DFT results

| crystal | space group | theory | remark | result |
|---|---|---|---|---|
| MoMnH | P3m1 | PET-OMat-S (machine-learned potential) | - | cell volume per atom 9.6 Å³ per atom |
| ordered Hf0.25Zr0.75N | Cmmm | r²SCAN | - | E_form -1.99 eV atom⁻¹ |
| ordered Li0.8Na0.2F | I4/mmm | PBE | doubtful: it includes the strain energy of another functional's geometry | E_form -2.86 eV atom⁻¹ |
| SnMoS4 | Imma | PBEsol | - | calculated VBM–CBM gap 0.00 eV |